{"formula": "NbIr3", "sg": "P63/mmc", "xc": "r2SCAN+SOC", "mean density of states in a window of roughly ±0.4 eV centred on E_F [states/eV per atom]": 0.393}
{"formula": "4Hb-TaS2", "sg": "P63/mmc", "xc": "HSE06+D3(BJ)", "mean density of states in a window of roughly ±0.4 eV centred on E_F [states/eV per atom]": 0.405}
{"formula": "Sc2CoIn", "sg": "Cmmm, No. 65", "xc": "optB88-vdW", "mean density of states in a window of roughly ±0.4 eV centred on E_F [states/eV per atom]": 0.631, "spin polarization near the Fermi level [%]": 1.33, "maximum spin magnetic moment on a single atom [μ_B]": 0.603}
{"formula": "L12 Ni3Co", "sg": "Pm-3m", "xc": "PBEsol", "mean density of states in a window of roughly ±0.4 eV centred on E_F [states/eV per atom]": 1.373, "spin polarization near the Fermi level [%]": -72.76, "maximum spin magnetic moment on a single atom [μ_B]": 1.700, "experiment": "Ni3Co (Fm-3m): ordered moment 1.9 μB (for Co, neutron diffraction)"}